LAK with a full core hole on r2SCAN geometries gives an O atom (neighbours Ga at 1.89 Å (which has 4 O), In at 2.06 Å (4 O), In at 2.22 Å (6 O)) in low-density non-crystalline InGaZnO4 (mass density 5.24 g/cm³) (defect-free, quenched sample 1, 1 eV broadening, energy scale calibrated to ZnO's measured peak) (remark: not checked against measurements; a learned potential made the glass) an O K-edge absorption intensity at the top of peak 1 of 2 (as a cross section) of 1.00 Mb and a maximum cross-section σ_max of O K-edge absorption peak 2 of 2 of 0.67 Mb. r2SCAN with a full core hole predicts that an O atom (neighbours Zn at 1.97 Å (which has 4 O), Zn at 1.99 Å (4 O), In at 2.11 Å (5 O), In at 2.23 Å (6 O)) in non-crystalline In-Zn oxide of metal composition In:Zn = 1:2 (defect-free, quenched sample 6, 1 eV broadening, energy scale calibrated to ZnO's measured peak) (remark: not checked against measurements; a learned potential made the glass) has an O K-edge absorption intensity at the top of peak 1 of 4 (as a cross section) of 0.92 Mb, a maximum cross-section σ_max of O K-edge absorption peak 2 of 4 of 0.95 Mb, an O K-edge NEXAFS cross section at the 3rd of 4 maxima of 0.77 Mb and an oxygen K-edge X-ray absorption cross section at peak 4 of 4 of 0.45 Mb. r2SCAN with a full core hole predicts that an O atom (neighbours Ga at 1.93 Å (which has 4 O), Ga at 1.97 Å (4 O), Zn at 2.05 Å (4 O), Ga at 2.08 Å (4 O); 2.69 Å from the defect) at an O vacancy (charge +2; the missing O was bonded to 2 Ga and 2 Zn; nearest metals Ga at 2.1 Å, Zn at 2.4 Å, Zn at 2.8 Å, Ga at 3.0 Å and Zn at 3.4 Å) in non-crystalline Ga-Zn oxide of metal composition Ga:Zn = 1:2 (1 eV broadening, energy scale calibrated to ZnO's measured peak) (remark: not checked against measurements; a learned potential made the glass; includes a lasting rearrangement of the glass) has an O K-edge absorption intensity at the top of peak 1 of 3 (as a cross section) of 1.51 Mb, a maximum cross-section σ_max of O K-edge absorption peak 2 of 3 of 1.21 Mb and an O K-edge NEXAFS cross section at the 3rd of 3 maxima of 0.42 Mb. LAK with a full core hole on r2SCAN geometries predicts that an O atom (neighbours Zn at 1.93 Å (which has 3 O), Zn at 1.94 Å (4 O), Zn at 1.95 Å (4 O), Zn at 2.15 Å (4 O)) in non-crystalline Ga-Zn oxide of metal composition Ga:Zn = 1:5 (defect-free, quenched sample 5, 1 eV broadening, energy scale calibrated to ZnO's measured peak) (remark: not checked against measurements; a learned potential made the glass) has an O K-edge absorption intensity at the top of peak 1 of 3 (as a cross section) of 0.88 Mb, a maximum cross-section σ_max of O K-edge absorption peak 2 of 3 of 0.83 Mb and an O K-edge NEXAFS cross section at the 3rd of 3 maxima of 0.62 Mb. LAK with a full core hole on r2SCAN geometries gives an O atom (neighbours Zn at 1.85 Å (which has 3 O), Zn at 2.02 Å (4 O), Zn at 2.02 Å (4 O), In at 2.14 Å (5 O)) in amorphous In-Ga-Zn oxide (In:Ga:Zn = 1:1:2) (defect-free, quenched sample 7, rearranged to a lower form, 1 eV broadening, energy scale calibrated to ZnO's measured peak) (remark: not checked against measurements; a learned potential made the glass) an O K-edge absorption intensity at the top of peak 1 of 2 (as a cross section) of 1.00 Mb and a maximum cross-section σ_max of O K-edge absorption peak 2 of 2 of 0.82 Mb. LAK with a full core hole on r2SCAN geometries predicts that an O atom (neighbours Zn at 1.98 Å (which has 4 O), Zn at 2.04 Å (4 O), In at 2.18 Å (5 O), In at 2.26 Å (5 O); 2.41 Å from the defect) at an O vacancy (charge +2; the missing O was bonded to 2 In and 1 Zn; nearest metals Zn at 2.2 Å, In at 2.6 Å, In at 2.6 Å, Zn at 2.9 Å and In at 3.1 Å) in amorphous In-Ga-Zn oxide (In:Ga:Zn = 3:1:2) (1 eV broadening, energy scale calibrated to ZnO's measured peak) (remark: not checked against measurements; a learned potential made the glass) has an O K-edge absorption intensity at the top of peak 1 of 2 (as a cross section) of 1.17 Mb and a maximum cross-section σ_max of O K-edge absorption peak 2 of 2 of 0.45 Mb. r2SCAN with half a core hole predicts that an O atom (neighbours Zn at 1.89 Å (which has 4 O), Zn at 1.92 Å (4 O), Zn at 1.95 Å (4 O), Zn at 2.39 Å (5 O)) in amorphous In-Zn oxide (In:Zn = 1:5) (defect-free, quenched sample 2, 1 eV broadening, energy scale calibrated to ZnO's measured peak) (remark: not checked against measurements; a learned potential made the glass) has an O K-edge absorption intensity at the top of peak 1 of 2 (as a cross section) of 0.75 Mb and a maximum cross-section σ_max of O K-edge absorption peak 2 of 2 of 1.26 Mb. r2SCAN with a full core hole predicts that an O atom (neighbours Zn at 2.01 Å (which has 4 O), In at 2.09 Å (6 O), In at 2.13 Å (6 O), In at 2.35 Å (6 O)) in non-crystalline In-Zn oxide of metal composition In:Zn = 5:1 (defect-free, quenched sample 1, 1 eV broadening, energy scale calibrated to ZnO's measured peak) (remark: not checked against measurements; a learned potential made the glass) has an O K-edge absorption intensity at the top of peak 1 of 2 (as a cross section) of 0.99 Mb and a maximum cross-section σ_max of O K-edge absorption peak 2 of 2 of 0.90 Mb. r2SCAN with half a core hole predicts that an O atom (neighbours Ga at 1.86 Å (which has 4 O), Ga at 1.89 Å (4 O), Zn at 1.96 Å (4 O); 3.16 Å from the defect) at an O vacancy (charge +2; the missing O was bonded to 2 Ga and 1 Zn; nearest metals Zn at 2.7 Å, Ga at 2.7 Å, Ga at 3.1 Å, Zn at 3.7 Å and Ga at 3.8 Å) in non-crystalline Ga-Zn oxide of metal composition Ga:Zn = 1:1 (1 eV broadening, energy scale calibrated to ZnO's measured peak) (remark: not checked against measurements; a learned potential made the glass) has an O K-edge absorption intensity at the top of peak 1 of 3 (as a cross section) of 1.27 Mb, a maximum cross-section σ_max of O K-edge absorption peak 2 of 3 of 1.04 Mb and an O K-edge NEXAFS cross section at the 3rd of 3 maxima of 0.53 Mb. LAK with a full core hole on r2SCAN geometries predicts that an O atom (neighbours Ga at 2.08 Å (which has 5 O), In at 2.14 Å (6 O), In at 2.19 Å (6 O), In at 2.22 Å (6 O)) in amorphous In-Ga oxide (In:Ga = 2:1) (defect-free, quenched sample 6, 1 eV broadening, energy scale calibrated to ZnO's measured peak) (remark: not checked against measurements; a learned potential made the glass) has an O K-edge absorption intensity at the top of peak 1 of 2 (as a cross section) of 1.32 Mb and a maximum cross-section σ_max of O K-edge absorption peak 2 of 2 of 0.79 Mb. LAK with a full core hole on r2SCAN geometries predicts that an O atom (neighbours Ga at 1.89 Å (which has 5 O), Ga at 1.91 Å (5 O), In at 2.11 Å (5 O)) in non-crystalline In-Ga oxide of metal composition In:Ga = 1:2 (defect-free, quenched sample 5, 1 eV broadening, energy scale calibrated to ZnO's measured peak) (remark: not checked against measurements; a learned potential made the glass) has an O K-edge absorption intensity at the top of peak 1 of 2 (as a cross section) of 0.93 Mb and a maximum cross-section σ_max of O K-edge absorption peak 2 of 2 of 0.80 Mb. LAK with a full core hole on r2SCAN geometries predicts that an O atom (neighbours Ga at 1.86 Å (which has 4 O), Ga at 1.88 Å (4 O), In at 2.07 Å (5 O)) in amorphous mixed oxide of indium, gallium and zinc in the atomic proportions 3:2:1 (defect-free, quenched sample 2, 1 eV broadening, energy scale calibrated to ZnO's measured peak) (remark: not checked against measurements; a learned potential made the glass) has an O K-edge absorption intensity at the top of peak 1 of 2 (as a cross section) of 1.06 Mb and a maximum cross-section σ_max of O K-edge absorption peak 2 of 2 of 0.81 Mb.